First-principles data

| Formula | Symmetry | Theory | Result |
|---|---|---|---|
| monoclinic Y6GaP2Se3 | #12 | r²SCAN | avg. Bader charge (Y) 1.76 e; avg. Bader charge (Ga) -2.04 e; avg. Bader charge (P) -2.01 e; avg. Bader charge (Se) -1.51 e |
| triclinic C12H24Cl2CuN4O18Sr2 | #2 | r2SCAN+rVV10 | avg. Bader charge (Cl) -0.74 e |
| tetragonal TlAcTa2O7 | #123 | r²SCAN | avg. Bader charge (Tl) 0.84 e; avg. Bader charge (Ac) 2.31 e; avg. Bader charge (Ta) 2.96 e; avg. Bader charge (O) -1.30 e |
| monoclinic LiCuPaS3 | #11 | r²SCAN | avg. Bader charge (Li) 0.90 e; avg. Bader charge (Cu) 0.43 e; avg. Bader charge (Pa) 2.15 e; avg. Bader charge (S) -1.16 e |
| rhombohedral Cs2YNpO6 | #166 | r²SCAN | avg. Bader charge (Cs) 0.86 e; avg. Bader charge (Y) 2.22 e; avg. Bader charge (Np) 2.88 e; avg. Bader charge (O) -1.14 e |
| monoclinic TaOI2 | #12 | r2SCAN+rVV10 | avg. Bader charge (Ta) 2.06 e; avg. Bader charge (O) -1.22 e; avg. Bader charge (I) -0.42 e |
| monoclinic Sb2OF8 | #13 | r2SCAN+rVV10 | avg. Bader charge (Sb) 3.32 e; avg. Bader charge (O) -1.22 e; avg. Bader charge (F) -0.68 e |
| hexagonal lanthanum trialuminide (LaAl3) | #194 | r²SCAN | avg. Bader charge (La) 1.14 e; avg. Bader charge (Al) -0.38 e |